DFT results

r²SCAN+rVV10 run on monoclinic Tl5Cu4Sc10Se4S16 (P2/m, #10) finished: density = 5.03 g/cm³, decomposition energy ΔE_d (compound minus competing phases) = 27 meV/atom, cohesive energy = 4.88 eV per atom, DOS at E_F = 0.13 per eV per atom
DFT-r2SCAN run on tetragonal intermetallic Fe3NiAl4 (P4/mmm, #123) finished: density = 5.52 g/cm³, decomposition energy ΔE_d (compound minus competing phases) = 28 meV/atom, cohesive energy = 4.46 eV per atom, DOS at E_F = 0.30 per eV per atom
optB86b-vdW run on hexagonal Bi2Ge3Te6 (P63mc, #186) finished: density = 6.89 g/cm³, decomposition energy ΔE_d (compound minus competing phases) = 32 meV/atom, DOS at E_F = 0.13 per eV per atom [experimental value: Bi2Ge3Te6 (trigonal, R-3m): density = 7.111 g/cm³ (X-ray density)]
DFT-r2SCAN run on tetragonal intermetallic MnCoPtAl (P4/nmm, #129) finished: density = 10.68 g/cm³, cohesive energy = 4.99 eV per atom, DOS at E_F = 0.225 per eV per atom
DFT-r2SCAN run on trigonal LiNb8B3O8 (P-3m1, #164) finished: density = 5.86 g/cm³, decomposition energy ΔE_d (compound minus competing phases) = 280 meV/atom, cohesive energy = 6.51 eV per atom, DOS at E_F = 0.55 per eV per atom
DFT-r2SCAN run on Co3RuAl4 (R-3m) finished: density = 6.79 g/cm³, decomposition energy ΔE_d (compound minus competing phases) = -3 meV/atom, cohesive energy = 4.95 eV per atom, DOS at E_F = 0.20 per eV per atom
r²SCAN+rVV10 run on trigonal Hf2Tl3BBi2 (P-3m1, #164) finished: density = 11.48 g/cm³, decomposition energy ΔE_d (compound minus competing phases) = 45 meV/atom, cohesive energy = 4.25 eV per atom, DOS at E_F = 0.50 per eV per atom
DFT-r2SCAN run on tetragonal calcium hexafluorosilicate (P4/nmm, #129) finished: density = 2.85 g/cm³, cohesive energy = 5.16 eV per atom [experimental value: CaSiF6 (phase not stated): density = 2.66 g/cm³ (291 K)]
r²SCAN+rVV10 run on trigonal magnesium thioaluminate (P-3m1, #164) finished: density = 2.39 g/cm³, decomposition energy ΔE_d (compound minus competing phases) = 36 meV/atom, cohesive energy = 4.46 eV per atom
r²SCAN+U+rVV10 run on WMo2O6 (P42/mnm) finished: density = 7.39 g/cm³, decomposition energy ΔE_d (compound minus competing phases) = -10 meV/atom
DFT-r2SCAN run on cubic intermetallic PrMgCo4 (F-43m, #216) finished: density = 7.34 g/cm³, decomposition energy ΔE_d (compound minus competing phases) = 119 meV/atom
DFT-r2SCAN run on cubic ordered ScAs0.5P0.5 (Fd-3m, #227) finished: density = 4.14 g/cm³, decomposition energy ΔE_d (compound minus competing phases) = 3 meV/atom, cohesive energy = 5.22 eV per atom, DOS at E_F = 0.11 per eV per atom
DFT-r2SCAN run on Hf9Si8N16 (P63/mcm) finished: density = 8.30 g/cm³, decomposition energy ΔE_d (compound minus competing phases) = 120 meV/atom, cohesive energy = 6.60 eV per atom, DOS at E_F = 0.08 per eV per atom
DFT-r2SCAN run on orthorhombic CsBaI3 (cesium barium iodide) (Pnma, #62) finished: density = 3.90 g/cm³, decomposition energy ΔE_d (compound minus competing phases) = 33 meV/atom, cohesive energy = 3.25 eV per atom [experimental value: CsBaI3 (phase not stated): density = 4.8 g/cm³ (single crystal, Eu-doped)]
DFT-r2SCAN run on cubic ordered CoRhGa1.5Al0.5 (Pn-3m, #224) finished: density = 9.14 g/cm³, decomposition energy ΔE_d (compound minus competing phases) = 26 meV/atom, cohesive energy = 4.60 eV per atom, DOS at E_F = 0.24 per eV per atom
r²SCAN+rVV10 run on trigonal Y2CI2 (P-3m1, #164) finished: density = 5.46 g/cm³, decomposition energy ΔE_d (compound minus competing phases) = -7 meV/atom, cohesive energy = 5.07 eV per atom